Computed values

Q: What does r2SCAN+rVV10 give for the reaction O-H* + SiMe3(NMe2) → O-SiMe3* + HNMe2 (first ligand exchange) on hydroxylated monoclinic ZrO2(-111), with 2.3 terminal OH, 2.3 bridging OH and 2.3 H2O per nm² (1.33 nm² cell)?
A: The change in outward dipole moment per cell from the pre-reaction to the post-reaction surface (any gaseous product removed) is 0.19 e Å.

Q: What does r2SCAN + T-matrix and Boltzmann transport give for a gallium-for-aluminum substitution (GaAl) in wurtzite aluminium nitride (neutral, 1e20 defects/cm³) (remark: this method missed its lab check)?
A: The average inverse relaxation time for phonon-defect scattering at 2 THz (mass term only) is 0.33 ns⁻¹, the average inverse relaxation time for phonon-defect scattering at 3 THz (mass term only) is 2.2 ns⁻¹, the average inverse relaxation time for phonon-defect scattering at 4 THz (mass term only) is 10 ns⁻¹, the average inverse relaxation time for phonon-defect scattering at 6 THz (mass term only) is 150 ns⁻¹, the average inverse relaxation time for phonon-defect scattering at 8 THz (mass term only) is 59 ns⁻¹ and the average inverse relaxation time for phonon-defect scattering at 12 THz (mass term only) is 53 ns⁻¹.

Q: What does HSE06 hybrid DFT give for the arsenic–oxygen complex (AsC–OC) in cubic diamond (carbon) (in its lowest form at each charge) (remark: the pair may not be bound)?
A: The ΔV_rel (q = +2, EF = EV) is 13.1 Å3, the relaxation volume at charge +2, Fermi level at the bottom of the conduction band is 14.8 Å3, the lowest (most negative or least positive) strain derivative of the formation energy among defect orientations, (001) biaxial tension, charge state +2, Fermi level at the valence band maximum is -730 meV/%, the maximum dE_f/dε over defect orientations for biaxial tensile strain in the (001) plane, q = +2, EF at the VBM is -574 meV/%, the strain derivative of the defect formation energy for uniaxial stress along [110] (tensile strain positive), charge state +2, EF at the VBM, minimum over defect orientations is -463 meV/% and the formation energy change per unit tensile strain under [110] uniaxial stress, highest value over orientations, q = +2, EF at the valence band maximum is -260 meV/%.

Q: What does optB88-vdW//rev-vdW-DF2 give for the reaction Hf(N(CH3)2)(NH2)* → Hf(N(CH3)2)(NH)* + H* on Hf/N-terminated HfN(100) (remark: this method puts whole depositions too far uphill; the program warned about an electronic state)?
A: The ΔE_rxn (species adsorbed separately) is -0.40 eV.

Task: estimate the rev-vdW-DF2 on r2SCAN+rVV10 geometries result for single Ti atom on unsupported 1H-phase WSe₂ monolayer with a W vacancy and three of the Se atoms bonded to it also missing, cut from the upper face (remark: the same calculation in r2SCAN+rVV10 missed its lab check).
Answer: −ΔE_ads at the most stable site, relative to the free atom 7.02 eV, transition-state energy for penetration relative to the free atom -6.90 eV, most favorable site energy, adatom on the perfect sheet as reference -5.27 eV and ΔETS for passing through the sheet (ref. adatom on pristine sheet) -5.15 eV

Task: estimate the r2SCAN+rVV10//rev-vdW-DF2 result for the reaction SiH(CH3)2* → SiHCH3* + CH3* on Ir(111) (remark: the same calculation in rev-vdW-DF2 missed its lab check; the path may rise further; only an estimate, as no saddle converged; a reactant or product has no intact minimum; further bonds break past the saddle).
Answer: activation barrier relative to the adsorbed reactant 0.09 eV

Q: What does RPBE//r2SCAN+rVV10 give for the reaction HfCp(OMe)3 → Hf(C5H5)(OMe)2* + OMe* (HfCp(OMe)3 = (cyclopentadienyl)trimethoxohafnium) on bare TiN(100) (1.16 nm² cell) (remark: not checked against measurements)?
A: The reaction energy from the separated reactants to the adsorbed products is 0.18 eV.

Q: What does DFT-LDA give for the polar Pca2₁ phase of ZrO₂ with 6.25 cat.% Sc and compensating vacancies on 1.56% of O sites ((001) film at +2% biaxial strain, one quasi-random Zr30Sc2O63 cell, uniform polarization reversal with oxygen crossing the cation planes, through Pbcm) (remark: not checked against measurements)?
A: The transition-state energy for polarization switching, relative to the initial polar state is 129.5 meV per formula unit, the energy offset of the reversed-polarization state from the starting state, without dopant migration is 1.6 meV per formula unit and the ½ΔP on switching, c-axis component is 67.2 μC cm⁻².

Q: What does r2SCAN meta-GGA give for the Σ7 (111) twist grain boundary in diamond-cubic Si (remark: from thin grains and few k-points, so it can be tenths of an eV off; may depend on the cell's size)?
A: The computed electronic band gap is 0.98 eV.

Q: What does PW6B95-D3(BJ)//ωB97X-D3(BJ) give for the gas-phase ligand exchange MoH2Cp2 + AlH3 → MoH3Cp + AlH2Cp (remark: not checked against measurements; the saddle lies below the separated products)?
A: The enthalpy barrier at 298 K with respect to the free reactants on the triplet potential energy surface is 80.2 kJ/mol.

Q: What does r2SCAN+rVV10//rev-vdW-DF2 give for a cyclopentadienyl overlayer on NiSi₂(111) (Si-terminated) (1.54 nm² cell) (remark: not checked against measurements; at best metastable in rev-vdW-DF2; a forced packing, past saturation)?
A: The average formation energy per adsorbed species at 6.5 per square nanometre, relative to CH₄ and H₂ in the gas phase is 7.23 eV.

Task: estimate the rev-vdW-DF2 result for CH₃CHCH₂(a) → CH₂CHCH₂(a) + H(a) on NiAl(110)-Al/Ni (remark: this method missed its lab check).
Answer: activation barrier relative to the adsorbed reactant 1.05 eV and ETS − E(gas-phase reactant) 0.63 eV

Q: What does PBEsol on rescaled r2SCAN geometries give for a free-standing (0001) slab, 1.07 nm thick, of elemental ruthenium in P6₃/mmc (5 atomic layers, with 7.9 N atoms/nm² adsorbed in an ordered layer on the top face, 300 K, current along [1-100]) (remark: not checked against measurements)?
A: The conductance per unit width in the ballistic limit is 18.9 G₀/nm, the ballistic conductance per unit cross-sectional area is 1.38 ×10¹⁵ S/m², the ballistic conductance per unit area normalised by its bulk value is 0.973, the conductivity ratio σ/σ_bulk assuming equal, constant relaxation times is 0.659 and the G_bal/G_bal,clean along the same crystal direction is 0.774.

Q: What does LAK on r2SCAN geometries give for an In atom (bonded to 5 O; 3.87 Å from the defect) at an O vacancy (charge 0; the missing O was bonded to 2 In and 1 Ga; nearest metals In at 1.7 Å, In at 1.8 Å, Ga at 2.4 Å, In at 3.0 Å and Ga at 3.4 Å) in a-InGaZnO (In:Ga:Zn = 3:2:1) (remark: such values missed their lab check, which had only other elements; a learned potential made the glass)?
A: The ¹¹⁵In C_Q is 166 MHz.

Q: What does HSE06 (partly with r2SCAN force constants) + T-matrix and Boltzmann transport give for a copper-for-aluminum substitution (CuAl) in alpha-aluminium oxide (charge -2, Cu relaxed off the site, no free-carrier scattering, 1e20 defects/cm³) (remark: the same calculation in r2SCAN missed its lab check on dopants that give free carriers; the defect's scattering is probably a little low)?
A: The mean inverse phonon lifetime at 2 THz from defect-induced force-constant changes alone is 0.80 ns⁻¹, the mean inverse phonon lifetime at 3 THz from defect-induced force-constant changes alone is 4.6 ns⁻¹, the mean inverse phonon lifetime at 4 THz from defect-induced force-constant changes alone is 98 ns⁻¹, the mean inverse phonon lifetime at 6 THz from defect-induced force-constant changes alone is 130 ns⁻¹, the mean inverse phonon lifetime at 8 THz from defect-induced force-constant changes alone is 160 ns⁻¹ and the mean inverse phonon lifetime at 12 THz from defect-induced force-constant changes alone is 180 ns⁻¹.

Task: estimate the HSE06 on r2SCAN geometries result for an In atom (bonded to 6 O; 2.57 Å from the defect) at interstitial H (charge -1; as a hydroxyl; nearest metals Ga at 2.5 Å, In at 2.6 Å, Ga at 2.7 Å, Ga at 3.0 Å and Ga at 3.1 Å) in non-crystalline In-Ga oxide of metal composition In:Ga = 1:5 (remark: such values missed their lab check, which had only other elements; a learned potential made the glass; metals trap two of the electrons, and in HSE06 such forms are almost never as stable as charge +1).
Answer: ¹¹⁵In C_Q 57 MHz

Task: estimate the GGA-PBEsol result for ZrO₂ (polar orthorhombic, Pca2_1) with Sc on 6.25% of cation sites and O-site vacancies of which 1.56% of O sites are compensating and 1.56% uncompensated (stress-free, one quasi-random Zr30Sc2O62 cell) (remark: not checked against measurements).
Answer: average clamped static dielectric constant 26.6, ε∞ (mean) 5.70, static k value along the long a-axis at fixed strain 22.4, ε22^S (static) 28.2 and static dielectric constant along the polar c axis at fixed strain 29.2

Task: estimate the r2SCAN-D4//ωB97X-D3(BJ) result for the electron-induced fragmentation of a free InH₂(NiPr₂) molecule into InH₂ + NiPr₂⁺ + 2e⁻ with the ion in a rearranged structure (remark: not checked against measurements).
Answer: thermodynamic threshold (T = 0 K) 7.67 eV

Task: estimate the PBEsol + non-self-consistent spin-orbit coupling on rescaled r2SCAN geometries result for a free-standing (110) slab, 0.9 nm thick, of wolfram in Im3̄m (4 atomic layers, 300 K, current along [001]) (remark: not checked against measurements).
Answer: conductance per unit width in the ballistic limit 15.0 G₀/nm, ballistic conductance per unit cross-sectional area 1.30 ×10¹⁵ S/m², ballistic conductance per unit area normalised by its bulk value 1.46 and conductivity ratio σ/σ_bulk assuming equal, constant relaxation times 1.20

Q: What does r2SCAN ΔSCF give for a Ga atom (with a share of the trapped electrons; neighbours O at 1.82, 2.00 and 2.01 Å; H at 2.18 Å; nearest metal Ga at 2.46 Å; 1.61 Å from the defect) at an O vacancy holding one H (charge -1; as H on metal; the missing O was bonded to 2 Ga and 1 Zn; nearest metals Ga at 1.6 Å, Ga at 1.7 Å, Zn at 2.1 Å, Zn at 2.6 Å and Zn at 3.5 Å) in non-crystalline Ga-Zn oxide of metal composition Ga:Zn = 1:2 (remark: not checked against measurements; a learned potential made the glass; metals trap two of the electrons, and in HSE06 such forms are almost never as stable as charge +1; without the cell's charged background, about 0.2 eV higher per unit of positive charge)?
A: The Ga 2p core-level binding energy shift relative to the Ga average in the defect-free film is -0.22 eV.

Task: estimate the B2GP-PLYP-D3(BJ)//ωB97X-D3(BJ) result for the gas-phase dissociative ionization e⁻ + SiCl4(PMe3) → SiCl4 + PMe3⁺ + 2 e⁻ (remark: not checked against measurements).
Answer: thermodynamic threshold (T = 0 K) 7.91 eV

Q: What does DD-PBE0 on r2SCAN geometries give for an Cu atom dissolved interstitially in amorphous Si₂N₂O (charge +2, Fermi level at mid-gap, mean over cells' lowest sites) (remark: not checked against measurements; a learned potential made the glass; the guest binds to a flaw of the glass in some cells; the glass settled further in some cells)?
A: The solution energy relative to a free copper atom is 0.53 eV.

Task: estimate the r2SCAN meta-GGA result for amorphous InGaZnO₄ containing an H_i defect (charge -1, with H bonded to Zn at 1.62 Å, Zn at 1.75 Å, and 2.34 Å from the nearest O) (remark: a learned potential made the glass; this method's wavenumbers just missed their lab check).
Answer: harmonic ν_max of H 1720 cm⁻¹ and H Bader charge -0.45 e

Task: estimate the HSE06 on r2SCAN geometries result for an O atom (bonded to 1 In and 2 Ga; 3.18 Å from the defect) at interstitial H (charge +1; as a hydroxyl; nearest metals Ga at 2.4 Å, In at 2.7 Å, Ga at 2.8 Å, In at 2.9 Å and In at 3.1 Å) in non-crystalline In-Ga oxide of metal composition In:Ga = 1:1 (remark: such values missed their lab check; a learned potential made the glass; includes a lasting rearrangement of the glass).
Answer: NQCC C_Q for ¹⁷O 4.14 MHz